Calculated properties

1. Hf₀.₅Zr₀.₅O₂ in the polar orthorhombic Pca2_1 structure with Nb replacing 12.5% of the cations and 3.12% of the cation sites left empty for charge compensation, σ = 0, Zr₁₄Hf₁₃Nb₄O₆₄ SQS (one configuration), homogeneous P reversal through P4_2/nmc: PBEsol (remark: the same calculation in r2SCAN+rVV10 missed its lab check; the tetragonal structure is no minimum here, so the path may pass by others; real films switch at far lower fields) forward-switching intrinsic E_c, from the steepest gradient of the energy–polarization path 11.8 MV/cm, intrinsic switching field from the maximum slope of the energy path, backward 9.5 MV/cm
2. wurtzite polymorph of GaN, (0001)-oriented film at 0% epitaxial strain, biaxial, uniform switching through the hexagonal layered (h-BN-type) phase: PBEsol (remark: the same calculation in r2SCAN+rVV10 missed its lab check; real films switch at far lower fields) forward-switching intrinsic E_c, from the steepest gradient of the energy–polarization path 45.1 MV/cm, intrinsic switching field from the maximum slope of the energy path, backward 45.1 MV/cm
3. polar orthorhombic (Pca21) Hf0.5Zr0.5O2 with Mn on 3.12% of the cation sites and compensating vacancies on 1.56% of the O sites, stress-free, one quasi-random Zr16Hf15MnO63 cell, uniform polarization reversal through the tetragonal structure: r2SCAN+rVV10 (remark: this method missed its lab check; real films switch at far lower fields) forward-switching intrinsic E_c, from the steepest gradient of the energy–polarization path 11.5 MV/cm, intrinsic switching field from the maximum slope of the energy path, backward 10.3 MV/cm
4. wurtzite GaN doped with 16.7% La on the cation sites, uniform switching path through layered-hexagonal, (0001) film, ε_biax = +3%, one quasirandom Ga₄₀La₈N₄₈ cell: PBEsol (remark: the same calculation in r2SCAN+rVV10 missed its lab check; real films switch at far lower fields) forward-switching intrinsic E_c, from the steepest gradient of the energy–polarization path 29.5 MV/cm, intrinsic switching field from the maximum slope of the energy path, backward 29.5 MV/cm
5. polar orthorhombic (Pca21) Hf0.5Zr0.5O2 with Gd on 3.12% of the cation sites and Ta on 3.12% of the cation sites, stress-free, one quasi-random Hf15Zr15GdTaO64 cell, uniform polarization reversal through the tetragonal structure: PBEsol (remark: the same calculation in r2SCAN+rVV10 missed its lab check; real films switch at far lower fields) forward-switching intrinsic E_c, from the steepest gradient of the energy–polarization path 13.2 MV/cm, intrinsic switching field from the maximum slope of the energy path, backward 13.2 MV/cm
6. polar orthorhombic (Pca21) Hf0.5Zr0.5O2 with Ti on 6.25% of the cation sites, (111) film at +2% biaxial strain, one quasi-random Hf15Zr15Ti2O64 cell, uniform polarization reversal with oxygen crossing the cation planes, through Pbcm: r2SCAN+rVV10 (remark: this method missed its lab check; real films switch at far lower fields) forward-switching intrinsic E_c, from the steepest gradient of the energy–polarization path 14.5 MV/cm, intrinsic switching field from the maximum slope of the energy path, backward 15.4 MV/cm
7. wurtzite AlN doped with 4.17% Gd on the cation sites, stress-free, one Al₄₆Gd₂N₄₈ SQS, homogeneous ferroelectric reversal along the path through the layered-hexagonal nonpolar reference: PBEsol (remark: the same calculation in r2SCAN+rVV10 missed its lab check; real films switch at far lower fields) forward-switching intrinsic E_c, from the steepest gradient of the energy–polarization path 26.3 MV/cm, intrinsic switching field from the maximum slope of the energy path, backward 26.8 MV/cm
8. polar Pca2₁ Hf₀.₅Zr₀.₅O₂ containing Y on 6.25% of cation sites together with compensating O-site vacancies on 1.56% of O sites, (111) film, +1% biaxial strain, Hf₁₅Zr₁₅Y₂O₆₃ SQS cell, homogeneous polarization switching via Pbcm with O crossing the cation planes: LDA (remark: the same calculation in r2SCAN+rVV10 missed its lab check; real films switch at far lower fields) forward-switching intrinsic E_c, from the steepest gradient of the energy–polarization path 19.6 MV/cm, intrinsic switching field from the maximum slope of the energy path, backward 18.3 MV/cm
9. layered Sr-doped Pca2₁ HfO₂, Sr on 6.25% of cation sites filling adjacent cation planes ⊥ b in turn, with compensating vacancies on 3.12% of O sites, crossing pathway (O through the cation planes, via Pbcm), uniform ferroelectric switching in a Hf₃₀Sr₂O₆₂ supercell at zero stress: r2SCAN+rVV10 (remark: this method missed its lab check; real films switch at far lower fields) forward-switching intrinsic E_c, from the steepest gradient of the energy–polarization path 21.3 MV/cm, intrinsic switching field from the maximum slope of the energy path, backward 21.3 MV/cm
10. polar o-ZrO₂ with 6.25% of the cations replaced by Ti, (111) film, -2% biaxial strain, Zr₃₀Ti₂O₆₄ SQS cell, homogeneous polarization switching via Pbcm with O crossing the cation planes: r²SCAN (remark: the same calculation in r2SCAN+rVV10 missed its lab check; real films switch at far lower fields) forward-switching intrinsic E_c, from the steepest gradient of the energy–polarization path 12.9 MV/cm, intrinsic switching field from the maximum slope of the energy path, backward 12.5 MV/cm
11. polar orthorhombic (Pca21) ZrO2 with Si on 3.12% of the cation sites and uncompensated vacancies on 1.56% of the O sites, stress-free, one quasi-random Zr31SiO63 cell, uniform polarization reversal through the tetragonal structure: r2SCAN+rVV10 (remark: this method missed its lab check; real films switch at far lower fields) forward-switching intrinsic E_c, from the steepest gradient of the energy–polarization path 7.3 MV/cm, intrinsic switching field from the maximum slope of the energy path, backward 6.6 MV/cm
12. polar orthorhombic (Pca21) Hf0.5Zr0.5O2 with Al on 6.25% of the cation sites and compensating vacancies on 1.56% of the O sites, stress-free, one quasi-random Hf15Zr15Al2O63 cell, uniform polarization reversal with the polar and spacer layers swapping roles: r²SCAN (remark: the same calculation in r2SCAN+rVV10 missed its lab check; real films switch at far lower fields) forward-switching intrinsic E_c, from the steepest gradient of the energy–polarization path 9.3 MV/cm, intrinsic switching field from the maximum slope of the energy path, backward 6.0 MV/cm
13. polar Pca2₁ ZrO₂ containing Mg on 3.12% of cation sites together with compensating O-site vacancies on 1.56% of O sites, (001) film, +3% biaxial strain, Zr₃₁MgO₆₃ SQS cell, homogeneous polarization switching via Pbcm with O crossing the cation planes: LDA (remark: the same calculation in r2SCAN+rVV10 missed its lab check; real films switch at far lower fields) forward-switching intrinsic E_c, from the steepest gradient of the energy–polarization path 12.9 MV/cm, intrinsic switching field from the maximum slope of the energy path, backward 12.8 MV/cm
14. polar orthorhombic (space group No. 29) HfO₂ co-substituted with Y (3.12% of cation sites) and Gd (3.12% of cation sites) plus compensating O-site vacancies (1.56% of O sites), cell relaxed to zero stress, single Hf₃₀YGdO₆₃ SQS, all units switched together through Pbcm, oxygen penetrating the cation planes: r²SCAN (remark: the same calculation in r2SCAN+rVV10 missed its lab check; real films switch at far lower fields) forward-switching intrinsic E_c, from the steepest gradient of the energy–polarization path 19.2 MV/cm, intrinsic switching field from the maximum slope of the energy path, backward 19.1 MV/cm
15. polar orthorhombic (Pca21) HfO2 with Lu on 12.5% of the cation sites and Ta on 12.5% of the cation sites, stress-free, one quasi-random Hf24Lu4Ta4O64 cell, uniform polarization reversal with the polar and spacer layers swapping roles: PBEsol (remark: the same calculation in r2SCAN+rVV10 missed its lab check; another path to the same state is lower; real films switch at far lower fields) forward-switching intrinsic E_c, from the steepest gradient of the energy–polarization path 13.6 MV/cm, intrinsic switching field from the maximum slope of the energy path, backward 15.3 MV/cm
16. polar orthorhombic (Pca21) ZrO2, (001) film at +3% biaxial strain, uniform polarization reversal with the polar and spacer layers swapping roles: r2SCAN+rVV10 (remark: this method missed its lab check; the path passes a structure below both polar states; real films switch at far lower fields) forward-switching intrinsic E_c, from the steepest gradient of the energy–polarization path 28.9 MV/cm, intrinsic switching field from the maximum slope of the energy path, backward 28.2 MV/cm
17. polar o-HfO₂ with 12.5% of the cations replaced by Ce, σ = 0, Hf₂₈Ce₄O₆₄ SQS (one configuration), homogeneous P reversal through P4_2/nmc: r²SCAN (remark: the same calculation in r2SCAN+rVV10 missed its lab check; real films switch at far lower fields) forward-switching intrinsic E_c, from the steepest gradient of the energy–polarization path 14.9 MV/cm, intrinsic switching field from the maximum slope of the energy path, backward 14.3 MV/cm
18. polar orthorhombic (Pca21) Hf0.5Zr0.5O2 with La on 3.12% of the cation sites and Ta on 3.12% of the cation sites, stress-free, one quasi-random Hf15Zr15LaTaO64 cell, uniform polarization reversal through the tetragonal structure: r2SCAN+rVV10 (remark: this method missed its lab check; real films switch at far lower fields) forward-switching intrinsic E_c, from the steepest gradient of the energy–polarization path 13.7 MV/cm, intrinsic switching field from the maximum slope of the energy path, backward 13.3 MV/cm
19. polar orthorhombic (Pca21) ZrO2 with Y on 12.5% of the cation sites and compensating vacancies on 3.12% of the O sites, with the dopants filling adjacent cation planes in turn, normal to the polar phase's a axis, stress-free, Zr28Y4O62 cell, uniform polarization reversal through the tetragonal structure: LDA (remark: the same calculation in r2SCAN+rVV10 missed its lab check; the polar phase is strongly distorted; includes an atom's hop to another site; real films switch at far lower fields) forward-switching intrinsic E_c, from the steepest gradient of the energy–polarization path 8.6 MV/cm, intrinsic switching field from the maximum slope of the energy path, backward 9.4 MV/cm
20. wurtzite Al₀.₇₅Sc₀.₂₅N doped with 4.17% Gd on the cation sites, stress-free, one Al₃₄Sc₁₂Gd₂N₄₈ SQS, homogeneous ferroelectric reversal along the path through the layered-hexagonal nonpolar reference: r²SCAN (remark: the same calculation in r2SCAN+rVV10 missed its lab check; real films switch at far lower fields) forward-switching intrinsic E_c, from the steepest gradient of the energy–polarization path 19.6 MV/cm, intrinsic switching field from the maximum slope of the energy path, backward 19.0 MV/cm
21. polar Pca2₁ Hf₀.₅Zr₀.₅O₂ containing Lu on 12.5% of cation sites together with compensating O-site vacancies on 3.12% of O sites, at zero stress, one Hf₁₄Zr₁₄Lu₄O₆₂ SQS realization, spatially uniform switching, roles of polar and spacer layers exchanged: r²SCAN (remark: the same calculation in r2SCAN+rVV10 missed its lab check; real films switch at far lower fields) forward-switching intrinsic E_c, from the steepest gradient of the energy–polarization path 6.3 MV/cm, intrinsic switching field from the maximum slope of the energy path, backward 2.3 MV/cm
22. polar Pca2₁ HfO₂ containing Al on 6.25% of cation sites together with compensating O-site vacancies on 1.56% of O sites, (111)-oriented film at +1% epitaxial strain, biaxial, one Hf₃₀Al₂O₆₃ special quasirandom structure, uniform switching through the t-phase: r2SCAN+rVV10 (remark: this method missed its lab check; the tetragonal structure is distorted; real films switch at far lower fields) forward-switching intrinsic E_c, from the steepest gradient of the energy–polarization path 12.1 MV/cm, intrinsic switching field from the maximum slope of the energy path, backward 7.6 MV/cm
23. Ga,F-codoped polar orthorhombic Hf₀.₅Zr₀.₅O₂ (Pca2₁) with Ga on 3.12% of cation sites and F on 1.56% of anion sites, σ = 0, Zr₁₆Hf₁₅GaO₆₃F SQS (one configuration), homogeneous P reversal through P4_2/nmc: r²SCAN (remark: the same calculation in r2SCAN+rVV10 missed its lab check; real films switch at far lower fields) forward-switching intrinsic E_c, from the steepest gradient of the energy–polarization path 14.4 MV/cm, intrinsic switching field from the maximum slope of the energy path, backward 12.9 MV/cm
24. polar orthorhombic (Pca21) HfO2 with Al on 6.25% of the cation sites, Ti on 3.12% of the cation sites and compensating vacancies on 1.56% of the O sites, stress-free, one quasi-random Hf29Al2TiO63 cell, uniform polarization reversal with the polar and spacer layers swapping roles: PBEsol (remark: the same calculation in r2SCAN+rVV10 missed its lab check; real films switch at far lower fields) forward-switching intrinsic E_c, from the steepest gradient of the energy–polarization path 13.4 MV/cm, intrinsic switching field from the maximum slope of the energy path, backward 10.4 MV/cm
25. polar orthorhombic (Pca21) ZrO2 with Sc on 6.25% of the cation sites and compensating vacancies on 1.56% of the O sites, (111) film at 0% biaxial strain, one quasi-random Zr30Sc2O63 cell, uniform polarization reversal with the polar and spacer layers swapping roles: r2SCAN+rVV10 (remark: this method missed its lab check; real films switch at far lower fields) forward-switching intrinsic E_c, from the steepest gradient of the energy–polarization path 8.5 MV/cm, intrinsic switching field from the maximum slope of the energy path, backward 7.3 MV/cm
26. Y,F-codoped polar orthorhombic Hf₀.₅Zr₀.₅O₂ (Pca2₁) with Y on 6.25% of cation sites and F on 3.12% of anion sites, σ = 0, Hf₁₅Zr₁₅Y₂O₆₂F₂ SQS (one configuration), homogeneous P reversal through P4_2/nmc: LDA (remark: the same calculation in r2SCAN+rVV10 missed its lab check; real films switch at far lower fields) forward-switching intrinsic E_c, from the steepest gradient of the energy–polarization path 12.5 MV/cm, intrinsic switching field from the maximum slope of the energy path, backward 12.3 MV/cm
27. polar o-HfO₂ with 6.25% of the cations replaced by Ti, (111)-oriented film at 0% epitaxial strain, biaxial, one Hf₃₀Ti₂O₆₄ special quasirandom structure, uniform switching through the t-phase: r2SCAN+rVV10 (remark: this method missed its lab check; the tetragonal structure is distorted; real films switch at far lower fields) forward-switching intrinsic E_c, from the steepest gradient of the energy–polarization path 16.5 MV/cm, intrinsic switching field from the maximum slope of the energy path, backward 19.4 MV/cm
28. polar orthorhombic (Pca21) ZrO2 with Ga on 3.12% of the cation sites and Nb on 3.12% of the cation sites, stress-free, one quasi-random Zr30GaNbO64 cell, uniform polarization reversal with oxygen crossing the cation planes, through Pbcm: PBEsol (remark: the same calculation in r2SCAN+rVV10 missed its lab check; real films switch at far lower fields) forward-switching intrinsic E_c, from the steepest gradient of the energy–polarization path 13.1 MV/cm, intrinsic switching field from the maximum slope of the energy path, backward 12.9 MV/cm
29. wurtzite AlN co-doped with Mg (12.5% of cation sites) and Sn (12.5% of cation sites), stress-free, one Al₃₆Mg₆Sn₆N₄₈ SQS, homogeneous ferroelectric reversal along the path through the layered-hexagonal nonpolar reference: r2SCAN+rVV10 (remark: this method missed its lab check; real films switch at far lower fields) forward-switching intrinsic E_c, from the steepest gradient of the energy–polarization path 26.3 MV/cm, intrinsic switching field from the maximum slope of the energy path, backward 25.6 MV/cm
30. wurtzite Al0.75Sc0.25N with La on 16.7% of the cation sites, stress-free, one quasi-random Al28Sc12La8N48 cell, uniform polarization reversal through the layered hexagonal structure: LDA (remark: the same calculation in r2SCAN+rVV10 missed its lab check; real films switch at far lower fields) forward-switching intrinsic E_c, from the steepest gradient of the energy–polarization path 15.1 MV/cm, intrinsic switching field from the maximum slope of the energy path, backward 23.4 MV/cm
31. polar orthorhombic (Pca21) ZrO2 with La on 3.12% of the cation sites, Al on 3.12% of the cation sites and compensating vacancies on 1.56% of the O sites, stress-free, one quasi-random Zr30LaAlO63 cell, uniform polarization reversal through the tetragonal structure: r2SCAN+rVV10 (remark: this method missed its lab check; real films switch at far lower fields) forward-switching intrinsic E_c, from the steepest gradient of the energy–polarization path 8.7 MV/cm, intrinsic switching field from the maximum slope of the energy path, backward 6.1 MV/cm
32. Sc- and Ta-codoped o-ZrO₂ (Pca2₁), Sc at 12.5% and Ta at 12.5% of the cation sublattice, σ = 0, Zr₂₄Sc₄Ta₄O₆₄ SQS (one configuration), homogeneous P reversal through P4_2/nmc: LDA (remark: the same calculation in r2SCAN+rVV10 missed its lab check; real films switch at far lower fields) forward-switching intrinsic E_c, from the steepest gradient of the energy–polarization path 12.0 MV/cm, intrinsic switching field from the maximum slope of the energy path, backward 13.8 MV/cm